Computed values

WTaSi<sub>4</sub> (Cmmm) by DFT (PBE) → calculated electronic band gap 0.00 eV
HfWTi<sub>2</sub>O<sub>8</sub> (Cm), under uniaxial strain of +4.5% in the [010] direction by DFT-LDA → calculated electronic band gap 0.00 eV
Ga<sub>2</sub>AlP<sub>3</sub> (C222), under biaxial strain of +3% in the (010) plane by PBE0@PBE → calculated electronic band gap 2.54 eV
GeSi<sub>2</sub>N<sub>4</sub> (Imma), under uniaxial strain of -1.2% in the [100] direction by PBE0@PBE → calculated electronic band gap 3.94 eV
TiWO5 (Pmc21) by HSE06 hybrid DFT → calculated electronic band gap 2.17 eV
ordered Sn<sub>0.75</sub>Si<sub>0.25</sub>O<sub>2</sub> (C2/m), under biaxial strain of -1% in the (001) plane by DFT (PBEsol) → calculated electronic band gap 1.41 eV
SnSSe, sheet by HSE06@PBE → calculated electronic band gap 1.64 eV
hexagonal BaCl<sub>2</sub>, under uniaxial strain of -2% in the [0001] direction by PBE0@PBE → calculated electronic band gap 6.50 eV
Hg<sub>2</sub>Zn<sub>5</sub>S<sub>6</sub>Te (R3m), under biaxial strain of -1% in the (0001) plane by r2SCAN+D3(BJ) → calculated electronic band gap 0.00 eV
Na<sub>3</sub>ScCl<sub>6</sub> (P2<sub>1</sub>/c), under biaxial strain of -1.6% in the (001) plane by DFT (PBE) → calculated electronic band gap 4.03 eV
WV<sub>3</sub>O<sub>8</sub> (Pmmm), +2.25% shear, axes [010] and [001] by DFT (PBE) → calculated electronic band gap 0.00 eV
PbCdBr<sub>4</sub>, isolated sheet by DFT (PBE) → calculated electronic band gap 3.02 eV
Pd<sub>3</sub>Au<sub>5</sub> (I4/mmm) by DFT-LDA → calculated electronic band gap 0.00 eV
GeAs<sub>2</sub>S<sub>2</sub>Te<sub>2</sub> (Cm), at 4 GPa by HSEsol → calculated electronic band gap 0.00 eV
ZnSiN2 (P3m1), +2.4% biaxial strain in the (0001) plane by B3LYP → calculated electronic band gap 2.07 eV
Ba<sub>2</sub>FeTaO<sub>6</sub> (P4/mmm), under biaxial strain of -1% in the (001) plane by rev-vdW-DF2+U (remark: not the ground state) → calculated electronic band gap 0.15 eV